First-principles data

compound, symmetry, theory, remark, mixing enthalpy with respect to P3m1 Ga3SbAs2 and P3m1 Al3SbAs2 [meV/atom]
Ga3Al3Sb2As4, P3m1, PBE+D3(BJ), doubtful: it includes the strain energy of another functional's geometry, 3.355
Ga2AlSbAs2, P3m1, PET-OMAD-S (machine-learned potential), doubtful: the cell and its end members may not have kept one structure, -5.891
Al5GaSb2As4, P3m1, r²SCAN+D3(BJ), doubtful: it includes the strain energy of another functional's geometry, 10.39